Calculated properties

According to r2SCAN+rVV10 and r2SCAN, La3AlS6 (Cmc2_1) has a polaron-renormalized electron effective mass of 2.1 m_0. According to r²SCAN, Na2S4O6·2H2O (C2) has an rms vibrational amplitude of sodium along a single axis at T = 0 K of 0.071 Å, an rms vibrational amplitude of hydrogen along a single axis at T = 0 K of 0.166 Å, an rms vibrational amplitude of sulfur along a single axis at T = 0 K of 0.057 Å and an rms vibrational amplitude of oxygen along a single axis at T = 0 K of 0.077 Å. At the r²SCAN level, the 193Ir Mössbauer spectrum of YIrB4 (Cmmm) shows a Mössbauer quadrupole splitting of iridium of 0.52 mm/s, an Ir-site V_zz of 3.30 ×10²¹ V/m² and an iridium electric field gradient (EFG) asymmetry parameter of 0.35. At the PBEsol+DMFT at 600 K, paramagnetic level, tetragonal CsAuBr3 perovskite (I4/mmm) (cell and ions relaxed in r2SCAN+rVV10) shows a calculated E_gap of 0.5 eV. Experiment gives CsAuBr3 (I4/mmm) a band gap of 1.6 eV. At the HSE06 + SOC level, holes in ZrSiTe (P4/nmm) shows a S at carrier concentration 1e+18 cm⁻³ and T = 900 K of -9 μV/K, a S at carrier concentration 1e+19 cm⁻³ and T = 900 K of -9 μV/K, a S at carrier concentration 1e+20 cm⁻³ and T = 900 K of -9 μV/K and a S at carrier concentration 1e+21 cm⁻³ and T = 900 K of 2 μV/K. At the r²SCAN level, Li2Sc2IrPdSn2 (P-4m2) shows an Ir-site V_zz of 2.06 ×10²¹ V/m² and an iridium electric field gradient (EFG) asymmetry parameter of 0.00. At the r²SCAN level, IrPdZnSn (I-4m2) shows an Ir-site V_zz of 8.85 ×10²¹ V/m², an iridium electric field gradient (EFG) asymmetry parameter of 0.00, an Ir NQCC (absolute value) of 175 MHz and a maximum iridium nuclear quadrupole resonance (NQR) frequency of 87.3 MHz. According to r2SCAN + SOC, Cd2Ru2O7 (Fd-3m) has a MAE/V of 0.077 MJ/m³ and a magnetocrystalline anisotropy energy of 0.031 meV per magnetic atom. At the r2SCAN + SOC level, Co2Zn (I4/mmm) shows a MAE/V of 0.16 MJ/m³, a magnetocrystalline anisotropy energy of 0.017 meV per magnetic atom, a magnetic anisotropy field H_K of 0.37 T, a hardness parameter κ of 0.41 and a theoretical limit of the magnetic energy product (BH)_max of 213 kJ/m³. According to r²SCAN, the 197Au Mössbauer spectrum of Ni2Cu6Au (R-3m) has a Mössbauer quadrupole splitting of gold of -0.81 mm/s, an Au-site V_zz of -7.66 ×10²¹ V/m² and a gold electric field gradient (EFG) asymmetry parameter of 0.00. At the r²SCAN level, the 193Ir Mössbauer spectrum of Fe2NiIr (Cmmm) shows a Mössbauer quadrupole splitting of iridium of -1.80 mm/s, an Ir-site V_zz of -10.9 ×10²¹ V/m² and an iridium electric field gradient (EFG) asymmetry parameter of 0.66. According to r²SCAN, Y4Pt2Zn5 (P2/m) has a Pt-site V_zz of 33.4 ×10²¹ V/m² and a platinum electric field gradient (EFG) asymmetry parameter of 0.40. According to r²SCAN, LiMgAuS2 (Pccm) has an Au-site V_zz of -60.7 ×10²¹ V/m², a gold electric field gradient (EFG) asymmetry parameter of 0.33, an Au NQCC (absolute value) of 803 MHz and a maximum gold nuclear quadrupole resonance (NQR) frequency of 409 MHz. At the r²SCAN level, Ca5PuN4 (C2/m) shows a calculated E_g^SOC of 0.37 eV. At the r2SCAN with HSE06's shift level, melt-quenched amorphous Ge-Te-Sb (31 at.% Te and 27 at.% Sb, balance Ge) (remark: a learned potential made the glass; this method failed a lab check: Tauc gap, between like materials) shows a calculated E_g (Tauc) of 0.312 eV. According to r²SCAN, Ag2PdIrF8 (P-1) has an abs(m_spin) on Ir (SOC) of 0.23 Bohr magnetons. At the r²SCAN level, RhIrB (P2_1/m) shows a B-site V_zz of -0.46 ×10²¹ V/m². At the r2SCAN with HSE06 band edges level, a N(i) center in zircon-type HfSiO4 (at the defect's most favorable μ limit) shows an E_f(q = +5, E_F = E_VBM) of -0.46 eV, an E_f(q = +4, E_F = E_VBM) of -0.20 eV and an E_f(q = +3, E_F = E_VBM) of 0.18 eV. According to r2SCAN0, Ti2CS (P6_3/mmc) has a formation energy per atom of -1.4 eV atom⁻¹. According to GW (G₀W₀@r2SCAN), Ag2SeO4 (Fddd) has a calculated lowest direct bandgap of 3.17 eV, a calculated E_g^SOC of 2.94 eV and a calculated lowest direct energy gap with spin–orbit effects of 3.14 eV. At the HSE06 + SOC level, positive charge carriers (holes) in delafossite LaCuO2 (R-3m) shows a (S²σ/τ)_max at T = 300 K of 31 ×10¹⁰ W/(m K² s), a (S²σ/τ)_max at T = 600 K of 50 ×10¹⁰ W/(m K² s) and a (S²σ/τ)_max at T = 900 K of 61 ×10¹⁰ W/(m K² s). According to r2SCAN + SOC, Cr3Co5 (Cmmm) has a MAE/V of 0.49 MJ/m³, a magnetocrystalline anisotropy energy of 0.036 meV per magnetic atom, a magnetic anisotropy field H_K of 2.1 T, a hardness parameter κ of 1.34 and a theoretical limit of the magnetic energy product (BH)_max of 69 kJ/m³. At the r2SCAN+U level, BaMo(PO4)2 (P-3) shows an elastic stiffness constant C44 of 23.4 GPa and an elastic stiffness constant C14 of 6.2 GPa. At the r2SCAN + SOC level, antiperovskite Mn3IrN (Pm-3m) shows a MAE/V of 10.4 MJ/m³ and a magnetocrystalline anisotropy energy of 1.3 meV per magnetic atom. According to r²SCAN, MnAu6Zn8 (R-3) has an Au-site V_zz of -7.77 ×10²¹ V/m² and a gold electric field gradient (EFG) asymmetry parameter of 0.38. At the r2SCAN+rVV10 and r2SCAN level, BaSrAuSb (F-43m) shows a polaron effective mass m_p* (holes) of 0.26 m_0. At the r2SCAN + SOC level, CB electrons in Ag2Te4O11 (P-1) shows a highest power factor normalised by the relaxation time at 300 K with a Seebeck coefficient of magnitude no less than 100 microvolts per K of 8.6 ×10¹⁰ W/(m K² s). According to r2SCAN+rVV10 with HSE06 band edges, the SiGe(110)/PbBrF(001) heterointerface has a CBO (film relative to the substrate) of 0.34 eV. According to r²SCAN, VInSn4 (P4/mcc) has a Ranganathan–Ostoja-Starzewski anisotropy index of 0.79. According to HSE06 + SOC, MgPd2PtO6 (Cmmm) has a S_c (undoped, 300 K) of 354 μV/K, a S_c (undoped, 600 K) of 333 μV/K and a S_c (undoped, 900 K) of 265 μV/K. At the r²SCAN level, YAgCr2O8 (I-4m2) shows a square root of the c-axis mean-square displacement (MSD) of O at 298 K of 0.109 Å and a 298 K rms displacement ⟨u_⊥c²⟩^(1/2) of oxygen atoms of 0.129 Å. At the r2SCAN with HSE06 band edges level, Cl on O's site in PbTi3O7 (P21/m) (site 2e at 0.83 0.25 0.94, in the growth that favours it most) (remark: further charges may be stable) shows an E_f(q = +1, E_F = E_VBM) of -0.59 eV.